Computed values

| Formula | Space group | Case | Theory | Figure of merit zT at 600 K and optimal hole doping, with κ$_l$ scaled from its 300 K value |
|---|---|---|---|---|
| wurtzite-derived Mg$_2$N$_3$Sb | Cmc2$_1$ | - | derived from AMSET without the carriers' screening of phonons (r2SCAN's bands fitted to HSE06's, with spin-orbit coupling), and from the phonons' Boltzmann equation (r2SCAN) | 0.0114 |
| monoclinic Hg$_2$Se$_3$TeZn$_2$ | C2 | - | derived from AMSET without the carriers' screening of phonons (r2SCAN's bands fitted to HSE06's, with spin-orbit coupling), and from the phonons' Boltzmann equation (r2SCAN+rVV10) | 0.778 |
| Mg3SeS2 | Cc | - | derived from AMSET without the carriers' screening of phonons (r2SCAN's bands fitted to HSE06's, with spin-orbit coupling), and from the phonons' Boltzmann equation (r2SCAN) | 0.033 |
| zinc-blende AsGa | - | - | derived from AMSET without the carriers' screening of phonons (r2SCAN's bands fitted to HSE06's, with spin-orbit coupling), and from the phonons' Boltzmann equation (r2SCAN) | 0.095 |
| hexagonal C$_3$IrN$_3$Sr$_3$ | P6$_3$/m | - | derived from AMSET without the carriers' screening of phonons (r2SCAN's bands fitted to HSE06's, with spin-orbit coupling), and from the phonons' Boltzmann equation (r2SCAN) | 0.111 |
| monoclinic CuInMgTe$_3$ | Cm | - | derived from AMSET without the carriers' screening of phonons (r2SCAN's bands fitted to HSE06's, with spin-orbit coupling), and from the phonons' Boltzmann equation (r2SCAN) | 0.284 |
| tetragonal BeCu$_2$S$_4$Sn | I$\bar{4}$ | temperature: 300 | derived from AMSET without the carriers' screening of phonons (r2SCAN's bands fitted to HSE06's, with spin-orbit coupling), and from the phonons' Boltzmann equation (r2SCAN) | 0.415 |
| tetragonal Be$_2$CuGaTe$_4$ | I$\bar{4}$2m | - | derived from AMSET without the carriers' screening of phonons (r2SCAN's bands fitted to HSE06's, with spin-orbit coupling), and from the phonons' Boltzmann equation (r2SCAN+rVV10) | 0.122 |
| monoclinic Mg$_3$SeTe$_2$ | Cc | - | derived from AMSET without the carriers' screening of phonons (r2SCAN's bands fitted to HSE06's, with spin-orbit coupling), and from the phonons' Boltzmann equation (r2SCAN+rVV10) | 0.073 |
| tetragonal S$_4$SiZn$_2$ | I$\bar{4}$2m | - | derived from AMSET without the carriers' screening of phonons (r2SCAN's bands fitted to HSE06's, with spin-orbit coupling), and from the phonons' Boltzmann equation (r2SCAN) | 0.057 |
| monoclinic Cd$_2$Te$_3$Zn | Cc | - | derived from AMSET without the carriers' screening of phonons (r2SCAN's bands fitted to HSE06's, with spin-orbit coupling), and from the phonons' Boltzmann equation (r2SCAN+rVV10) | 0.339 |
| monoclinic PSe$_2$ | P2$_1$ | - | derived from AMSET without the carriers' screening of phonons (r2SCAN's bands fitted to HSE06's, with spin-orbit coupling), and from the phonons' Boltzmann equation (r2SCAN+rVV10) | 0.657 |